Computed values

Within DFT (r2SCAN), melt-quenched amorphous InGeGaSnO$_x$ (In:Ge:Ga:Sn = 41:25:19:15) (remark: a learned potential made the glass) is found to have a static dielectric constant of 12.3.
melt-quenched amorphous LaHfO$_x$ (La:Hf = 61:39) was studied in DFT (r2SCAN) (remark: a learned potential made the glass), where its static dielectric constant equals 22.4.
Within DFT (r2SCAN), amorphous Ge36As21Te25S18 (remark: a learned potential made the glass) is found to have a static dielectric constant of 18.7.
Within DFT (r2SCAN), melt-quenched amorphous Si-Al-B-O-N (cation ratio Si:Al:B = 63:28:9, N/(N+O) = 0.37) (remark: a learned potential made the glass) is found to have a static dielectric constant of 6.52.
Within DFT (r2SCAN), melt-quenched amorphous AlBSiO$_x$ (Al:B:Si = 37:37:26) (remark: a learned potential made the glass) is found to have a static dielectric constant of 5.12.
amorphous B53Mg47 oxynitride with 32% N was studied in DFT (r2SCAN) (remark: a learned potential made the glass), where its static dielectric constant equals 8.04.
melt-quenched amorphous Si-Al-O-N (cation ratio Si:Al = 80:20, N/(N+O) = 0.44) was studied in DFT (r2SCAN) (remark: a learned potential made the glass), where its static dielectric constant equals 6.64.
Within DFT (r2SCAN), melt-quenched amorphous Ge–As–Se–S (37 at.% Ge, 20 at.% As, 19 at.% Se and 24 at.% S) (remark: a learned potential made the glass) is found to have a static dielectric constant of 13.6.
melt-quenched amorphous SnZnGaO$_x$ (Sn:Zn:Ga = 38:36:26) was studied in DFT (r2SCAN) (remark: a learned potential made the glass), where its static dielectric constant equals 13.7.
melt-quenched amorphous AlYSiO$_x$ (Al:Y:Si = 68:22:10) was studied in DFT (r2SCAN) (remark: a learned potential made the glass), where its static dielectric constant equals 9.11.
Within DFT (r2SCAN), melt-quenched amorphous Si-Sr-Y-Al-O-N (cation ratio Si:Sr:Y:Al = 63:21:9:7, N/(N+O) = 0.17) (remark: a learned potential made the glass) is found to have a static dielectric constant of 8.24.
Within DFT (r2SCAN), melt-quenched amorphous TiTaZrO$_x$ (Ti:Ta:Zr = 71:16:13) (remark: a learned potential made the glass) is found to have a static dielectric constant of 24.7.
Within DFT (r2SCAN), melt-quenched amorphous aluminum barium oxide (Ba/(Al+Ba) = 0.18) (remark: a learned potential made the glass) is found to have a static dielectric constant of 10.5.
Within DFT (r2SCAN), melt-quenched amorphous lanthanum aluminum oxide (Al/(La+Al) = 0.46) (remark: a learned potential made the glass) is found to have a static dielectric constant of 18.0.
Within DFT (r2SCAN), amorphous Al49Si26Ti13Hf12 oxide (remark: a learned potential made the glass) is found to have a static dielectric constant of 9.16.
melt-quenched amorphous TaTiO$_x$ (Ta:Ti = 63:37) was studied in DFT (r2SCAN) (remark: a learned potential made the glass), where its static dielectric constant equals 21.8.
melt-quenched amorphous (In$_{0.65}$Ga$_{0.35}$)$_2$O$_3$ was studied in DFT (r2SCAN) (remark: a learned potential made the glass), where its static dielectric constant equals 14.6.
Within DFT (r2SCAN), melt-quenched amorphous TiGeNbTaO$_x$ (Ti:Ge:Nb:Ta = 32:31:26:11) (remark: a learned potential made the glass) is found to have a static dielectric constant of 16.5.
melt-quenched amorphous As–Se (14 at.% As and 86 at.% Se) was studied in DFT (r2SCAN) (remark: a learned potential made the glass), where its static dielectric constant equals 10.1.
Within DFT (r2SCAN), melt-quenched amorphous Si-Al-O-N (cation ratio Si:Al = 95:5, N/(N+O) = 0.37) (remark: a learned potential made the glass) is found to have a static dielectric constant of 5.49.
melt-quenched amorphous titanium tellurium oxide (Ti/(Ti+Te) = 0.48) was studied in DFT (r2SCAN) (remark: a learned potential made the glass), where its static dielectric constant equals 22.1.
melt-quenched amorphous aluminum lanthanum oxide (La/(Al+La) = 0.25) was studied in DFT (r2SCAN) (remark: a learned potential made the glass), where its static dielectric constant equals 13.7.
melt-quenched amorphous ZrSiHfYO$_x$ (Zr:Si:Hf:Y = 41:28:23:8) was studied in DFT (r2SCAN) (remark: a learned potential made the glass), where its static dielectric constant equals 14.7.
melt-quenched amorphous Si–S (29 at.% Si and 71 at.% S) was studied in DFT (r2SCAN) (remark: a learned potential made the glass), where its static dielectric constant equals 4.41.
melt-quenched amorphous Ge–As–Se (11 at.% Ge, 12 at.% As and 77 at.% Se) was studied in DFT (r2SCAN) (remark: a learned potential made the glass), where its static dielectric constant equals 9.45.
Within DFT (r2SCAN), amorphous Al62Lu38 oxide (remark: a learned potential made the glass) is found to have a static dielectric constant of 11.0.
Within DFT (r2SCAN), melt-quenched amorphous Hf-La-O-N (cation ratio Hf:La = 68:32, N/(N+O) = 0.34) (remark: a learned potential made the glass) is found to have a static dielectric constant of 23.2.
Within DFT (r2SCAN), amorphous In51Sn42Ga7 oxide (remark: a learned potential made the glass) is found to have a static dielectric constant of 13.9.
Within DFT (r2SCAN), melt-quenched amorphous Si-Ca-O-N (cation ratio Si:Ca = 68:32, N/(N+O) = 0.23) (remark: a learned potential made the glass) is found to have a static dielectric constant of 8.61.
melt-quenched amorphous Si-B-O-N (cation ratio Si:B = 70:30, N/(N+O) = 0.52) was studied in DFT (r2SCAN) (remark: a learned potential made the glass), where its static dielectric constant equals 5.61.
melt-quenched amorphous SiPO$_x$ (Si:P = 72:28) was studied in DFT (r2SCAN) (remark: a learned potential made the glass), where its static dielectric constant equals 4.17.
Within DFT (r2SCAN), melt-quenched amorphous Zr-Y-Hf-O-N (cation ratio Zr:Y:Hf = 64:20:16, N/(N+O) = 0.28) (remark: a learned potential made the glass) is found to have a static dielectric constant of 24.7.